Calculated properties

An O atom occupying a P lattice site (O_P) (site 1 of 2) in MgPtP (Pmc2₁) (1 out of 8) was studied in DFT-r2SCAN, where its density of states within about 0.4 eV of the Fermi energy equals 0.263 states/eV per atom.
Within HSE12, La₂CoPd₃Ge₄ (P4mm) is found to have a density of states within about 0.4 eV of the Fermi energy of 0.426 states/eV per atom.
Within DFT-PBEsol, CaPbGeO₄ (Fdd2) is found to have a S-wave velocity of the polycrystalline material of 2.107 km/s and an elastic Debye temperature θD of 287.3 K.
A (1 0 0)-oriented surface of MnPtCu₂ (I4/mmm) (3.7 Å thick) was studied in r2SCAN+rVV10 (remark: doubtful: it includes the strain energy of another functional's geometry), where its surface energy equals 2.0 J/m².